First-principles data

compound & symmetry & case & theory & remark & magnetization M [μB/atom] \\
\hline
Mn2As2O7 & C2/m & (110) surface, 10.4 Å film & r²SCAN+rVV10 & not the ground state & 0.91 \\